| Crystal | System | Method | Remark | Result |
|---|---|---|---|---|
| bare TiN(100) | reaction [C2H3O2]* + WF6 → F* + [C2H3O2]WF5* at a full inhibitor layer of acetic acid (bound by AcOH → C2H3O2* + ½ H2; 5.6 per nm²), less one molecule per cell,, 1.78 nm² cell | r2SCAN+rVV10 | not checked against measurements; other bonds change too | reaction energy (from the separated reactants to the adsorbed products) -0.95 eV |
| a-HfO2 with an OH site density of 6.7 sites/nm² | reaction Hf(NMe2)4 → HfC8H24N4(H)* (in which the surface's O-H bond parts, with what it took from the surface in brackets; Hf(NMe2)4 = tetrakis(dimethylamido)hafnium) at a full inhibitor layer of methanesulfonic acid (bound by MeSO3H + OH* → CH3SO3* + H2O; 4.2 per nm²), surface cell area 1.19 nm² | rev-vdW-DF2//r2SCAN+rVV10 | not checked against measurements; a product has no bond to the surface, and might desorb; one patch of a glass that a learned potential made; other bonds change too | reaction energy (from the separated reactants to the adsorbed products) -0.48 eV |
| reaction NbCp(CO)* → Nb(CO)* + (Cp)* on Si-terminated NbSi2(10-12) | - | optB88-vdW//rev-vdW-DF2 | this method puts whole depositions too far uphill; the surface itself rearranges | reaction energy (each species adsorbed separately) 1.50 eV |
| SiO2(101) (α-cristobalite) with a surface hydroxyl density of 4.9 nm⁻² in the form of single silanols | etch step (*O)2SiF2 + HCl(g) + H2O(g) → (*O)SiClF2 + *OH + H2O(g) (HCl breaking the Si-O back bond, with H2O as the proton's relay; once the site has reacted with 1 HF), 1.63 nm² supercell | rev-vdW-DF2//r2SCAN+rVV10 | not checked against measurements | reaction energy (from the separated reactants to the separated products) 0.33 eV; reaction energy (from the separated reactants to the separated products, at the best site found) 0.03 eV; reaction energy (from the separated reactants to the adsorbed products, before desorption) -0.27 eV |
| cyclo[CH(O)CHCHCHCH]* → C5H5* + O* on the Ru(10-15) surface | - | optB88-vdW//rev-vdW-DF2 | not checked against measurements | reaction energy (each species adsorbed separately) -1.40 eV |
| OSG (SiCOH) with two methyl groups per three Si atoms (modeled as Si27C18O45H54) | reaction Si-CH3 + HBr → Si-Br + CH4 of one molecule with one Si-CH3 bond, one bond selected for low E_TS, r = 1.83 Å, θ(Si–C–X) = 110°/110°/113°, nearest neighbors of attacked Si: 3 O and 1 C, of leaving C: 3 H and 1 Si | rev-vdW-DF2 on r2SCAN+rVV10 geometries | the same calculation in r2SCAN+rVV10 missed its lab check on reaction energies; the glass is a bond-switching model | reaction energy (from the free gas and the empty glass, with the by-product removed to the gas, negative if favourable) -0.91 eV |
| H* + WO(OH)* → H2O* + WO* on Si-terminated tetragonal WSi2(112) | - | RPBE//rev-vdW-DF2 | this method puts whole depositions too far uphill | reaction energy (each species adsorbed separately) 1.06 eV |
| bare Ir(111) | reaction WF5* → WF4* + F* (further dissociation; following WF6 → WF5* + F*; the grafted W is bonded to three Ir of the surface), 1.02 nm² cell | rev-vdW-DF2//r2SCAN+rVV10 | not checked against measurements | reaction energy 0.08 eV |
| decomposition of adsorbed CCCCC to adsorbed CCCC and adsorbed atomic carbon on Al-terminated Al3Ta(110) | - | rev-vdW-DF2 | not checked against measurements | reaction energy (each species adsorbed separately) 0.72 eV |
| dimerized Si(100)-(2×1) surface saturated with one H atom per dimer atom | reaction Si-H* + SiH3Me → Si-SiH2Me* + H2 (SiH3Me = methylsilane), surface cell area 1.18 nm² | rev-vdW-DF2//r2SCAN+rVV10 | not checked against measurements | reaction energy (from the separated reactants to the adsorbed products) -0.30 eV; reaction energy (from the separated reactants to the separated products) -0.25 eV; desorption energy of the gaseous product 0.05 eV |
| fluorinated silicate glass (SiOF) containing 7 at.% F (Si36F8O68 cell) | reaction Si-F + HF → Si-F + HF of one molecule with one Si-F bond, cleavage of one typical 1.59 Å bond between the attacked Si (bonded to 1 F, 3 O) and F (bonded to 1 Si) | rev-vdW-DF2 on r2SCAN+rVV10 geometries | the same calculation in r2SCAN+rVV10 missed its lab check on reaction energies; the glass is a bond-switching model; an exchange, so it measures only a rearrangement of the glass | reaction energy (from the free gas and the empty glass, with the by-product removed to the gas, negative if favourable) 0.00 eV |
| C2H5(a) → CH3(a) + CH2(a), RhAl(110), Al/Rh termination | - | r2SCAN+rVV10//rev-vdW-DF2 | not checked against measurements | reaction energy (each species adsorbed separately) 0.39 eV |